Simulation summary

We ran BEEF-vdW on Cs4BeAs2 [R-3m] and found that its calculated band-gap energy is 0.70 eV.

We ran r²SCAN+rVV10 on trigonal Hf₂Pt₂Se₇Te [P3m1] and found that its calculated band-gap energy is 0.18 eV.

When GaAlS2Se [Cm] is calculated with evGW@r²SCAN, the calculated band-gap energy is 3.84 eV.

We ran optB88-vdW on monoclinic TiPt₂S₂Se₄ [Cm] and found that its calculated band-gap energy is 0.29 eV.

We ran HLE17 on tetragonal CuAuGa₂S₄ [I4̄] and found that its calculated band-gap energy is 1.25 eV.

When tetragonal SrRh₂B₂N [I4/mmm] (at 2.5 GPa) is calculated with HSE06 hybrid DFT, the calculated band-gap energy is 0.00 eV.

We ran MN15-L on trigonal Cd₆Te₅Se [P31m] and found that its calculated band-gap energy is 1.06 eV.

We ran HSE06 hybrid DFT on MgCdHgS3 [P-4m2] and found that its calculated band-gap energy is 1.99 eV.

When orthorhombic LiGeNO [Pmmn] is calculated with sX-LDA, the calculated band-gap energy is 2.93 eV.

When monoclinic AlSn₃C₃N [Pm] is calculated with HSE06 hybrid DFT, the calculated band-gap energy is 1.83 eV.

We ran AM05 on LiScSe2 [R-3m] and found that its calculated band-gap energy is 1.07 eV.

When tetragonal RbMgAgTe₂ [I4̄m2] (+0.5% axial strain in the [001] direction) is calculated with SCAN, the calculated band-gap energy is 1.92 eV.